Calculated properties

formula  symmetry  functional  conduction-band effective mass [mₑ]
TaSbO5  Pmmm, #47  DFT (PBEsol)  0.41